MoRh2Ir intermetallic (Ama2, no. 40) / r²SCAN / molybdenum 4d occupation number per atom: 5.1 / molybdenum 4d band centre (filled states only, Fermi level at zero): -3.50 eV / rhodium 4d occupation number per atom: 8.2 / rhodium 4d band centre (filled states only, Fermi level at zero): -3.48 eV / iridium 5d occupation number per atom: 7.8 / iridium 5d band centre (filled states only, Fermi level at zero): -3.95 eV
Ta8O13(SO4)8 (R-3, no. 148) / r²SCAN / tantalum 5d occupation number per atom: 2.2 / VBM-referenced center of mass of the occupied Ta 5d partial DOS: -6.58 eV / sulfur 3p occupation number per atom: 1.2 / VBM-referenced center of mass of the occupied S 3p partial DOS: -8.72 eV / oxygen 2p occupation number per atom: 4.7 / VBM-referenced center of mass of the occupied O 2p partial DOS: -5.21 eV
Sc2HfGa6 intermetallic (P6/mmm, no. 191) / r²SCAN / scandium 3d occupation number per atom: 2.0 / scandium 3d band centre (filled states only, Fermi level at zero): -2.07 eV / hafnium 5d occupation number per atom: 3.2 / hafnium 5d band centre (filled states only, Fermi level at zero): -2.71 eV / gallium 4s occupation number per atom: 1.0 / gallium 4s band centre (filled states only, Fermi level at zero): -7.79 eV
rhodium zinc phosphide (Rh6Zn5P) (Immm, no. 71) / r²SCAN / rhodium 4d occupation number per atom: 8.6 / rhodium 4d band centre (filled states only, Fermi level at zero): -2.48 eV / zinc 3d occupation number per atom: 10 / zinc 3d band centre (filled states only, Fermi level at zero): -7.09 eV / phosphorus 3p occupation number per atom: 3.4 / phosphorus 3p band centre (filled states only, Fermi level at zero): -5.61 eV
Ba2Sc2Si2O (I4/mmm, no. 139) / r2SCAN+rVV10 / barium 5p occupation number per atom: 5.9 / barium 5p band centre (filled states only, Fermi level at zero): -13.89 eV / scandium 3d occupation number per atom: 1.6 / scandium 3d band centre (filled states only, Fermi level at zero): -2.79 eV / silicon 3p occupation number per atom: 3.8 / silicon 3p band centre (filled states only, Fermi level at zero): -1.66 eV
CsSrCrF6 (Imma) / r2SCAN+U / cesium 5p occupation number per atom: 6.0 / VBM-referenced center of mass of the occupied Cs 5p partial DOS: -5.99 eV / chromium 3d occupation number per atom: 3.9 / VBM-referenced center of mass of the occupied Cr 3d partial DOS: -2.12 eV / fluorine 2p occupation number per atom: 5.7 / VBM-referenced center of mass of the occupied F 2p partial DOS: -3.26 eV
bismuth tantalum fluoride (BiTaF8) (P21/m, no. 11) / r2SCAN+rVV10 / bismuth 6s occupation number per atom: 1.9 / VBM-referenced center of mass of the occupied Bi 6s partial DOS: -6.73 eV / bismuth 6p occupation number per atom: 0.9 / VBM-referenced center of mass of the occupied Bi 6p partial DOS: -3.74 eV / tantalum 5d occupation number per atom: 2.0 / VBM-referenced center of mass of the occupied Ta 5d partial DOS: -4.54 eV
Ba2Pt4AgIn3 intermetallic (P-4m2, no. 115) / r²SCAN / indium 5s occupation number per atom: 1.4 / indium 5s band centre (filled states only, Fermi level at zero): -5.77 eV / indium 5p occupation number per atom: 2.2 / indium 5p band centre (filled states only, Fermi level at zero): -3.03 eV
Cu2Cr3SbS8 (R-3m, no. 166) / r²SCAN / copper 3d occupation number per atom: 9.7 / copper 3d band centre (filled states only, Fermi level at zero): -1.96 eV / chromium 3d occupation number per atom: 4.7 / chromium 3d band centre (filled states only, Fermi level at zero): -2.49 eV / antimony 5s occupation number per atom: 1.5 / antimony 5s band centre (filled states only, Fermi level at zero): -10.48 eV
lanthanum manganese aluminum oxide (LaMnAl11O19) (P63mc, no. 186) / r2SCAN+U / aluminum 3p occupation number per atom: 0.7 / VBM-referenced center of mass of the occupied Al 3p partial DOS: -5.25 eV / oxygen 2p occupation number per atom: 5.2 / VBM-referenced center of mass of the occupied O 2p partial DOS: -4.10 eV
RbUH2Br8 (P-1, no. 2) / r2SCAN+rVV10 / rubidium 4p occupation number per atom: 6.0 / VBM-referenced center of mass of the occupied Rb 4p partial DOS: -9.77 eV / uranium 6d occupation number per atom: 2.5 / uranium 5f occupation number per atom: 2.8 / VBM-referenced center of mass of the occupied U 5f partial DOS: -0.88 eV / hydrogen 1s occupation number per atom: 0.5
ZnAlF5 (Immm) / r²SCAN / zinc 3d occupation number per atom: 10 / VBM-referenced center of mass of the occupied Zn 3d partial DOS: -2.55 eV / aluminum 3p occupation number per atom: 0.5 / VBM-referenced center of mass of the occupied Al 3p partial DOS: -3.80 eV / fluorine 2p occupation number per atom: 5.7 / VBM-referenced center of mass of the occupied F 2p partial DOS: -2.29 eV
NiTi2S4 (Cm) / r²SCAN / nickel 3d occupation number per atom: 8.8 / nickel 3d band centre (filled states only, Fermi level at zero): -2.19 eV / titanium 3d occupation number per atom: 2.7 / titanium 3d band centre (filled states only, Fermi level at zero): -3.51 eV / sulfur 3p occupation number per atom: 4.6 / sulfur 3p band centre (filled states only, Fermi level at zero): -4.27 eV
Zn2CoAsO6 (C2/c, no. 15) / r2SCAN+U / zinc 3d occupation number per atom: 9.9 / VBM-referenced center of mass of the occupied Zn 3d partial DOS: -4.48 eV / cobalt 3d occupation number per atom: 7.2 / VBM-referenced center of mass of the occupied Co 3d partial DOS: -2.00 eV / arsenic 4s occupation number per atom: 0.6 / VBM-referenced center of mass of the occupied As 4s partial DOS: -9.64 eV
Zr6RhPt intermetallic (R-3, no. 148) / r²SCAN / zirconium 4d occupation number per atom: 3.1 / zirconium 4d band centre (filled states only, Fermi level at zero): -1.49 eV / rhodium 4d occupation number per atom: 8.2 / rhodium 4d band centre (filled states only, Fermi level at zero): -2.54 eV / platinum 5d occupation number per atom: 8.8 / platinum 5d band centre (filled states only, Fermi level at zero): -3.69 eV
CoNi4Cu intermetallic (P4/mmm, no. 123) / r²SCAN / cobalt 3d occupation number per atom: 7.7 / cobalt 3d band centre (filled states only, Fermi level at zero): -2.90 eV / nickel 3d occupation number per atom: 8.8 / nickel 3d band centre (filled states only, Fermi level at zero): -2.19 eV / copper 3d occupation number per atom: 9.7 / copper 3d band centre (filled states only, Fermi level at zero): -3.04 eV
C4H12N2O8SeU (C2/m, no. 12) / r2SCAN+rVV10 / uranium 5f occupation number per atom: 2.6 / VBM-referenced center of mass of the occupied U 5f partial DOS: -1.56 eV / carbon 2p occupation number per atom: 3.1 / VBM-referenced center of mass of the occupied C 2p partial DOS: -4.44 eV / oxygen 2p occupation number per atom: 4.5 / VBM-referenced center of mass of the occupied O 2p partial DOS: -2.49 eV
Au2GeBi (Pmmn, no. 59) / r²SCAN / gold 5d occupation number per atom: 9.6 / gold 5d band centre (filled states only, Fermi level at zero): -5.01 eV / germanium 4s occupation number per atom: 1.7 / germanium 4s band centre (filled states only, Fermi level at zero): -8.33 eV / germanium 4p occupation number per atom: 2.8 / germanium 4p band centre (filled states only, Fermi level at zero): -3.62 eV
C12H6F4 (P-1, no. 2) / r2SCAN+rVV10 / carbon 2p occupation number per atom: 2.6 / VBM-referenced center of mass of the occupied C 2p partial DOS: -4.94 eV / hydrogen 1s occupation number per atom: 0.6 / VBM-referenced center of mass of the occupied H 1s partial DOS: -5.07 eV / fluorine 2p occupation number per atom: 5.2 / VBM-referenced center of mass of the occupied F 2p partial DOS: -6.42 eV
AlPS4 (P222) / r2SCAN+rVV10 / aluminum 3p occupation number per atom: 1.6 / phosphorus 3p occupation number per atom: 2.8 / sulfur 3p occupation number per atom: 4.5 / VBM-referenced center of mass of the occupied S 3p partial DOS: -2.57 eV
sodium copper manganese telluride (Na2Cu2MnTe4) (C2/m, no. 12) / r²SCAN / tellurium 5p occupation number per atom: 4.8 / tellurium 5p band centre (filled states only, Fermi level at zero): -2.65 eV
Ca5RhPd2 intermetallic (Pbam, no. 55) / r²SCAN / rhodium 4d occupation number per atom: 9.2 / rhodium 4d band centre (filled states only, Fermi level at zero): -1.73 eV / palladium 4d occupation number per atom: 9.7 / palladium 4d band centre (filled states only, Fermi level at zero): -2.67 eV
Ti2CuIn intermetallic (I4/mmm, no. 139) / r²SCAN / indium 5p occupation number per atom: 2.9 / indium 5p band centre (filled states only, Fermi level at zero): -2.89 eV
Sc4GeSe2S (P2/m, no. 10) / r²SCAN / scandium 3d occupation number per atom: 1.9 / scandium 3d band centre (filled states only, Fermi level at zero): -3.15 eV / germanium 4s occupation number per atom: 1.4 / germanium 4s band centre (filled states only, Fermi level at zero): -8.98 eV / germanium 4p occupation number per atom: 3.4 / germanium 4p band centre (filled states only, Fermi level at zero): -2.36 eV
C12H16Br2O2 (P-1, no. 2) / r2SCAN+rVV10 / bromine 4p occupation number per atom: 5.1 / VBM-referenced center of mass of the occupied Br 4p partial DOS: -1.80 eV
sodium nickel plutonium sulfide (NaNiPu2S4) (Cmcm, no. 63) / r²SCAN / nickel 3d occupation number per atom: 8.7 / nickel 3d band centre (filled states only, Fermi level at zero): -1.80 eV / plutonium 6d occupation number per atom: 2.2 / plutonium 5f occupation number per atom: 5.3 / plutonium 5f band centre (filled states only, Fermi level at zero): -0.89 eV / sulfur 3p occupation number per atom: 4.6
Sc4AgAl12 (Im-3m) / r²SCAN / scandium 3d occupation number per atom: 2.1 / scandium 3d band centre (filled states only, Fermi level at zero): -2.05 eV / silver 4d occupation number per atom: 9.7 / silver 4d band centre (filled states only, Fermi level at zero): -6.92 eV / aluminum 3p occupation number per atom: 2.3 / aluminum 3p band centre (filled states only, Fermi level at zero): -3.75 eV
BaAg3Sb2 (C2/m) / r2SCAN+rVV10 / barium 5p occupation number per atom: 6.0 / barium 5p band centre (filled states only, Fermi level at zero): -13.93 eV / silver 4d occupation number per atom: 9.9 / silver 4d band centre (filled states only, Fermi level at zero): -4.97 eV / antimony 5s occupation number per atom: 1.7 / antimony 5s band centre (filled states only, Fermi level at zero): -9.56 eV
Ta8Co intermetallic (I4/mmm, no. 139) / r²SCAN / tantalum 5d occupation number per atom: 4.1 / tantalum 5d band centre (filled states only, Fermi level at zero): -1.88 eV / cobalt 3d occupation number per atom: 7.7 / cobalt 3d band centre (filled states only, Fermi level at zero): -2.36 eV
samarium iron boride (SmFeB4) (Pbam, no. 55) / r²SCAN / samarium 5d occupation number per atom: 2.1 / samarium 5d band centre (filled states only, Fermi level at zero): -4.02 eV / iron 3d occupation number per atom: 6.7 / iron 3d band centre (filled states only, Fermi level at zero): -2.40 eV / boron 2p occupation number per atom: 2.5 / boron 2p band centre (filled states only, Fermi level at zero): -4.24 eV
Cs2TlYBr6 (P21/c) / r2SCAN+rVV10 / cesium 5p occupation number per atom: 6.0 / VBM-referenced center of mass of the occupied Cs 5p partial DOS: -6.91 eV / thallium 6s occupation number per atom: 1.9 / VBM-referenced center of mass of the occupied Tl 6s partial DOS: -3.22 eV / thallium 6p occupation number per atom: 0.8 / yttrium 4d occupation number per atom: 1.7
LuNbOs2 (P4/mmm) / r²SCAN / lutetium 5d occupation number per atom: 2.3 / lutetium 5d band centre (filled states only, Fermi level at zero): -2.97 eV / lutetium 4f occupation number per atom: 14 / lutetium 4f band centre (filled states only, Fermi level at zero): -4.16 eV / niobium 4d occupation number per atom: 4.0 / niobium 4d band centre (filled states only, Fermi level at zero): -3.75 eV